First-principles data

DFT-r2SCAN run on Ga2InBN4 (space group No. 156), on the lattice of InAl2BN4 finished: computed band gap = 1.4 eV
HSE06@PBE run on CdSn2ZnO4 (space group P4mm), at 1.5 GPa finished: computed band gap = 1.6 eV
HSE06@PBE run on GeSi3 (space group P-4m2), -1% biaxial strain in the (100) plane finished: computed band gap = 0.9 eV
DFT (LDA) run on Sn3SiC4 (space group No. 215) finished: computed band gap = 1.7 eV